DFT results

Crystal & Symmetry & Case & Functional & Remark & Result \\
\hline
Y3PdCu2 & P4/mmm & neutral Cu vacancy, 24-atom cell & rMS-RPBEl & - & D(E) averaged from about 0.4 eV below to about 0.4 eV above E$_{F}$ 0.745 states/eV per atom \\
ScZrSe$_{3}$ & P-6c2 & - & HSE06 & - & D(E) averaged from about 0.4 eV below to about 0.4 eV above E$_{F}$ 0.226 states/eV per atom \\
Sc$_{4}$TiAl$_{3}$ & P4/mmm & neutral Ti$_\text{Al}$ defect (site 1 of 3), 32-atom cell & r2SCAN & - & D(E) averaged from about 0.4 eV below to about 0.4 eV above E$_{F}$ 0.657 states/eV per atom; spin polarization near E$_{F}$ 0.65 %; total magnetization of the cell 14.51 μ_B; largest local magnetic moment (spin contribution) 1.669 μ_B \\
D019 Fe$_{3}$Sn & P6$_{3}$/mmc & Zn$_\text{Fe}$ defect, 1 in 18 & PBEsol & - & D(E) averaged from about 0.4 eV below to about 0.4 eV above E$_{F}$ 0.793 states/eV per atom; spin polarization near E$_{F}$ -27.18 %; total magnetization of the cell 37.29 μ_B; largest local magnetic moment (spin contribution) 2.314 μ_B \\
Sc4RhNi2 & R-3m & neutral Ni interstitial, 28-atom cell & r2SCAN+rVV10 & - & D(E) averaged from about 0.4 eV below to about 0.4 eV above E$_{F}$ 0.578 states/eV per atom \\
LaRhAsO & P4/nmm & - & r2SCAN+rVV10+SOC & - & D(E) averaged from about 0.4 eV below to about 0.4 eV above E$_{F}$ 0.460 states/eV per atom \\
K$_{3}$Ta$_{2}$PbO$_{9}$ & P-3m1 & neutral V$_\text{K}$ defect (site 2 of 2), 30-atom cell & LDA & - & D(E) averaged from about 0.4 eV below to about 0.4 eV above E$_{F}$ 0.511 states/eV per atom \\
RuAgO4 & C2/c & neutral He interstitial, 24-atom cell & r2SCAN & - & D(E) averaged from about 0.4 eV below to about 0.4 eV above E$_{F}$ 0.485 states/eV per atom \\
MgNi2 & Fd-3m & - & HSEsol & - & D(E) averaged from about 0.4 eV below to about 0.4 eV above E$_{F}$ 0.601 states/eV per atom \\
Ti$_{3}$Zn$_{3}$N & Fd-3m & - & PBEsol & - & D(E) averaged from about 0.4 eV below to about 0.4 eV above E$_{F}$ 0.716 states/eV per atom \\
MgGa3 & Pm-3m & neutral Mg vacancy, 32-atom cell & r2SCAN & doubtful & D(E) averaged from about 0.4 eV below to about 0.4 eV above E$_{F}$ 0.393 states/eV per atom \\
V2NbTa2C5 & R3m & neutral Nb-on-Ta antisite (site 2 of 2), 40-atom cell & HSE06 & - & D(E) averaged from about 0.4 eV below to about 0.4 eV above E$_{F}$ 0.346 states/eV per atom \\
CuPS & Pnma & - & r2SCAN & - & D(E) averaged from about 0.4 eV below to about 0.4 eV above E$_{F}$ 0.076 states/eV per atom \\
Nb$_{2}$GaC MAX phase & - & Se$_\text{C}$ defect, 1 in 8 & r2SCAN & - & D(E) averaged from about 0.4 eV below to about 0.4 eV above E$_{F}$ 0.460 states/eV per atom \\
MoVS$_{3}$Se & - & I$_\text{S}$ defect (site 2 of 3) in a sheet, 16.7% I & PBEsol & - & D(E) averaged from about 0.4 eV below to about 0.4 eV above E$_{F}$ 0.417 states/eV per atom \\
Sr$_{3}$TiFe$_{2}$O$_{9}$ & P-3m1 & neutral V$_\text{Sr}$ defect (site 2 of 2), 45-atom cell & r2SCAN & - & D(E) averaged from about 0.4 eV below to about 0.4 eV above E$_{F}$ 0.125 states/eV per atom; spin polarization near E$_{F}$ 13.16 %; total magnetization of the cell 22 μ_B; largest local magnetic moment (spin contribution) 3.724 μ_B \\
Sr$_{4}$Mg$_{3}$ & Cmmm & Cd$_\text{Mg}$ defect, 1 in 12 & PBEsol & - & D(E) averaged from about 0.4 eV below to about 0.4 eV above E$_{F}$ 1.069 states/eV per atom \\
Ta3W4Cr & P4/mmm & V substituting for W (14-fold site), 1 in 16 & SCAN+rVV10 & - & D(E) averaged from about 0.4 eV below to about 0.4 eV above E$_{F}$ 0.598 states/eV per atom \\
YNi$_{4}$Zn$_{8}$ & C2/m & Pd$_\text{Ni}$ defect, 1 in 8 & HSE06 & - & D(E) averaged from about 0.4 eV below to about 0.4 eV above E$_{F}$ 0.385 states/eV per atom \\
Ge$_{2}$Si$_{3}$C$_{3}$ & Pm & Ga$_\text{Ge}$ defect (site 2 of 2), 1 in 8 & r2SCAN & - & D(E) averaged from about 0.4 eV below to about 0.4 eV above E$_{F}$ 0.119 states/eV per atom \\
HfTi3C2 & P-3m1 & neutral Hf vacancy, 36-atom cell & PBEsol & - & D(E) averaged from about 0.4 eV below to about 0.4 eV above E$_{F}$ 0.832 states/eV per atom \\
PtPdAgGa & P4mm & Al$_\text{Ga}$ defect, 1 in 8 & mBEEF & - & D(E) averaged from about 0.4 eV below to about 0.4 eV above E$_{F}$ 0.255 states/eV per atom \\
HfPd$_{14}$Ag & P4/mmm & neutral V$_\text{Pd}$ defect (site 2 of 5), 32-atom cell & AM05 & - & D(E) averaged from about 0.4 eV below to about 0.4 eV above E$_{F}$ 1.130 states/eV per atom \\
Pd$_{3}$CuO$_{6}$ & R3 & neutral Cu$_\text{Pd}$ defect (site 1 of 3), 40-atom cell & LDA & - & D(E) averaged from about 0.4 eV below to about 0.4 eV above E$_{F}$ 0.545 states/eV per atom \\
Fe$_{13}$Ge$_{3}$ & Pm-3m & Ga$_\text{Fe}$ defect (site 4 of 4), 1 in 26 & r2SCAN & - & D(E) averaged from about 0.4 eV below to about 0.4 eV above E$_{F}$ 0.590 states/eV per atom; spin polarization near E$_{F}$ -39.52 %; largest local magnetic moment (spin contribution) 2.903 μ_B \\
PtPb$_{2}$ & I4/mcm & - & WC & - & D(E) averaged from about 0.4 eV below to about 0.4 eV above E$_{F}$ 0.497 states/eV per atom \\
V$_{3}$Cr$_{2}$W$_{3}$ & Fmmm & - & mBEEF & - & D(E) averaged from about 0.4 eV below to about 0.4 eV above E$_{F}$ 0.746 states/eV per atom \\
Au$_{3}$Ag$_{2}$Zn$_{2}$ & C2/m & Mg$_\text{Zn}$ defect, 1 in 8 & PBEsol & - & D(E) averaged from about 0.4 eV below to about 0.4 eV above E$_{F}$ 0.253 states/eV per atom \\
Ti$_{3}$InAl$_{2}$ & P4/mmm & Nb$_\text{Ti}$ defect (next to 8 Al and 4 Ti), 1 in 12 & r2SCAN+SOC & - & D(E) averaged from about 0.4 eV below to about 0.4 eV above E$_{F}$ 0.742 states/eV per atom \\
CaMgLa$_{2}$ & P4mm & neutral Ca$_\text{Mg}$ defect, 32-atom cell & r2SCAN & - & D(E) averaged from about 0.4 eV below to about 0.4 eV above E$_{F}$ 1.151 states/eV per atom \\
FeIn$_{2}$Se$_{4}$ & I-42m & Ag$_\text{Fe}$ defect, 1 in 5 & r2SCAN & - & D(E) averaged from about 0.4 eV below to about 0.4 eV above E$_{F}$ 0.176 states/eV per atom; spin polarization near E$_{F}$ -75.64 %; total magnetization of the cell 17 μ_B; largest local magnetic moment (spin contribution) 3.532 μ_B \\
MgZrAu6 & C2/m & - & HISS & - & D(E) averaged from about 0.4 eV below to about 0.4 eV above E$_{F}$ 0.274 states/eV per atom \\